DFT results

With DFT-PBEsol, we obtain for tetragonal tantalum trialuminide in No. 139 (D022 structure, in shear on (001) along [010], other stresses relaxed) a shear force per unit deformed area at 1.4% shear strain of 1.54 GPa, a shear force per unit deformed area at 3.5% shear strain of 3.81 GPa, a shear force per unit deformed area at 7% shear strain of 7.39 GPa, a shear force per unit deformed area at 10.5% shear strain of 10.6 GPa, a shear force per unit deformed area at 14% shear strain of 13.2 GPa and a shear force per unit deformed area at 17.5% shear strain of 15.1 GPa.
With DFT-r2SCAN, we obtain for cubic niobium(IV) carbide in No. 225 (in shear on (110) along [1-10], other stresses relaxed) (remark: past the first instability in r2SCAN) a shear force per unit deformed area at 10.5% shear strain of 25.7 GPa, a shear force per unit deformed area at 14% shear strain of 31.3 GPa, a shear force per unit deformed area at 17.5% shear strain of 34.7 GPa, a shear force per unit deformed area at 21% shear strain of 36.0 GPa, a shear force per unit deformed area at 24.5% shear strain of 35.3 GPa and a shear force per unit deformed area at 28% shear strain of 33.2 GPa.
With RPBE, we obtain for cubic cobalt monoaluminide in No. 221 (under a constant hydrostatic pressure of 4 GPa, in shear on (110) along [001], other stresses relaxed, stress and strain counted from the hydrostatic state) a shear force per unit deformed area at 21% shear strain of 21.0 GPa, a shear force per unit deformed area at 24.5% shear strain of 21.8 GPa, a shear force per unit deformed area at 28% shear strain of 22.0 GPa, a shear force per unit deformed area at 31.5% shear strain of 21.5 GPa and a shear force per unit deformed area at 35% shear strain of 20.6 GPa.
Calculations on cubic scandium trialuminide in No. 221 (L12 structure, under a constant hydrostatic pressure of 8 GPa, in shear on (111) along [11-2], other stresses relaxed, stress and strain counted from the hydrostatic state) with RPBE yield a shear force per unit deformed area at 19.6% shear strain of 7.80 GPa, a shear force per unit deformed area at 21% shear strain of 7.76 GPa, a shear force per unit deformed area at 21.9% shear strain of 7.63 GPa, a shear force per unit deformed area at 22.8% shear strain of 7.40 GPa and a shear force per unit deformed area at 24.5% shear strain of 6.66 GPa.